When IrPtSi<sub>2</sub> in Pmn2<sub>1</sub> (+1% uniaxial strain along [100], other dimensions held) is calculated with GGA-PBEsol, the mean density of states in a window of roughly ±0.2 eV centred on E<sub>F</sub> is 0.131 states/eV per atom. We ran rSCAN on ZrHfSi2 in Pmmn (on the lattice of ZrTiSi2) and found that its mean density of states in a window of roughly ±0.2 eV centred on E<sub>F</sub> is 0.351 states/eV per atom. We ran PW91 on TiCoZn<sub>2</sub> in Fm-3m (on the lattice of TiPdZn2) and found that its mean density of states in a window of roughly ±0.2 eV centred on E<sub>F</sub> is 0.632 states/eV per atom, its Fermi-surface average of v<sub>F</sub> is 3.206 10⁵ m/s and its maximum atom-resolved spin moment is 0.000 μB. When LuNi4Sn in F-43m (+0.5% biaxial strain in the (001) plane) is calculated with GGA-PBEsol, the mean density of states in a window of roughly ±0.2 eV centred on E<sub>F</sub> is 0.848 states/eV per atom, the strain energy E<sub>s</sub> is 0.380 meV per atom and the direction-averaged in-plane stress σ<sub>ip</sub> (positive for tension) is 0.964 GPa. We ran revPBE on MnFePtNi in Pmmm (+1% biaxial strain in the (100) plane) (remark: not the ground state) and found that its mean density of states in a window of roughly ±0.2 eV centred on E<sub>F</sub> is 1.137 states/eV per atom, its electron spin polarization in an energy window around E<sub>F</sub> is 2.71 % and its maximum atom-resolved spin moment is 2.998 μB. When Pd2Ni2SiGe3 in Pm (+3% biaxial strain in the (001) plane) is calculated with DFT-LDA, the mean density of states in a window of roughly ±0.2 eV centred on E<sub>F</sub> is 0.281 states/eV per atom. When Nb<sub>2</sub>Mo<sub>3</sub> in C2/m (+1% uniaxial strain along [100]) is calculated with r2SCAN+D3(BJ), the mean density of states in a window of roughly ±0.2 eV centred on E<sub>F</sub> is 0.529 states/eV per atom. When HfSnS<sub>4</sub> in C2/m (-1.2% uniaxial strain along [001]) is calculated with DFT-LDA (remark: doubtful), the mean density of states in a window of roughly ±0.2 eV centred on E<sub>F</sub> is 0.105 states/eV per atom. We ran GGA-PBEsol on RhNi<sub>2</sub>Fe<sub>3</sub> in P3m1 and found that its mean density of states in a window of roughly ±0.2 eV centred on E<sub>F</sub> is 0.914 states/eV per atom, its electron spin polarization in an energy window around E<sub>F</sub> is -45.46 % and its maximum atom-resolved spin moment is 2.801 μB. We ran DFT-LDA on Na2Al2SiGe in P4mm and found that its mean density of states in a window of roughly ±0.2 eV centred on E<sub>F</sub> is 0.165 states/eV per atom. We ran LDA+SOC on CdMn<sub>3</sub>Te<sub>4</sub> in P-3m1 (remark: doubtful) and found that its mean density of states in a window of roughly ±0.2 eV centred on E<sub>F</sub> is 0.355 states/eV per atom. When TaWSSe<sub>3</sub> in P3m1 (+0.75% biaxial strain in the (0001) plane) is calculated with PBE+D3(BJ), the mean density of states in a window of roughly ±0.2 eV centred on E<sub>F</sub> is 0.444 states/eV per atom, the strain energy E<sub>s</sub> is 1.638 meV per atom and the direction-averaged in-plane stress σ<sub>ip</sub> (positive for tension) is 1.780 GPa.